Computed values

| formula | space group | system | functional | mean atomic volume [A^3/atom] |
|---|---|---|---|---|
| CaHfSb | P4/nmm, no. 129 | - | OFR2 | 25.5 |
| TaWGe | P4/nmm, no. 129 | - | BEEF-vdW | 16.7 |
| Ti3RePt2 | P4/mmm, no. 123 | - | HSE06 hybrid DFT | 15.3 |
| TiVCo2Sb2 | P-4m2 | - | DFT (PBEsol) | 16.1 |
| CdHg5S2Se4 | P1, no. 1 | (001) in-plane biaxial strain of -1% | DFT (PBEsol) | 27.2 |
| Sb2Te5 | C2/m, no. 12 | - | DFT-LDA | 34.5 |
| ScTiN2 | R-3m, no. 166 | - | DFT (PBEsol) | 10.1 |
| Ti2Ir2BiSb | P-4m2, no. 115 | - | DFT-LDA | 19.3 |
| Sc2AsTe | R-3m, no. 166 | - | TM | 22.4 |
| Ta4Se3S5 | P3m1, no. 156 | - | r²SCAN+D3(BJ) | 20.4 |
| CuAgCdGeS2Te2 | P1, no. 1 | - | HSE06 hybrid DFT | 25.7 |
| Li2TlAs | Fm-3m | - | r²SCAN+D3(BJ) | 18.4 |
| CaBiS2Br | C2/m | +1% biaxial strain in the (010) plane | MACE-MPA-0 (machine-learned potential) | 28.6 |
| CsKPdCl4 | Pmmm, no. 47 | (001) in-plane biaxial strain of +3% | DFT (PBEsol) | 33.7 |
| LaLuY2O6 | Pm | - | GAM | 14.7 |
| YLuV2Se8 | I-4, no. 82 | (001) in-plane biaxial strain of +0.75% | BLYP | 26.8 |